A neutral S-on-Te antisite (next to 3 Cd and 1 Zn) in Cd4ZnS2Te3 in Cm (30-atom cell, from the pure elements) was studied in MACE-MPA-0 (machine-learned potential), where its formation energy equals -0.50 eV.
a HfCoNiSi<sub>2</sub>(100) slab in I-4m2, No. 119 (7.4 Å thin film) was studied in PBE+rVV10L (remark: doubtful: it includes the strain energy of another functional's geometry), where its surface energy equals 2.63 J/m².
Zr substituting for Nb in NbMoCo4 in F-43m (1 in 4) was studied in DFT (PBEsol), where its lattice constant a equals 6.604 Å, its mean distance from the doped site to its 16 nearest neighbours equals 2.804 Å and its change in volume per atom equals 1.040 %.
Within MACE-MPA-0 (machine-learned potential), Ti<sub>3</sub>SnO<sub>8</sub> in P3m1, No. 156 is found to have a volume of 26.1 Å³ per atom.
Within PBE+D3(BJ), an ultrathin sheet of Zn<sub>2</sub>PBr in R3m, No. 160 (4L) (remark: doubtful) is found to have a work function of 4.12 eV.
An ultrathin sheet of Al<sub>8</sub>Te<sub>4</sub>Se<sub>3</sub>S was studied in optB86b-vdW (remark: doubtful), where its electron affinity equals 3.83 eV.
ordered Ta<sub>0.5</sub>Nb<sub>0.5</sub>C in P4/mmm, No. 123 was studied in r2SCAN+SOC, where its energy of mixing from TaC and NbC in the Fm-3m structure equals -2.533 meV/atom.
A V<sub>Ge</sub><sup>×</sup> center (next to 1 Ge and 3 Si) in Sn<sub>2</sub>SiGe<sub>3</sub> in P3m1, No. 156 (24 atoms per supercell, pure elements as reference) was studied in DFT (PBEsol), where its formation energy equals 1.46 eV.